Calculations on Cu4Hg2SiGeS4Se4 [P1] with DFT-r2SCAN yield an energy of mixing ΔE_mix (reference states: Cu2HgGeS2Se2 and Cu2HgSiS2Se2, both in space group C2) of 1.076 meV per atom.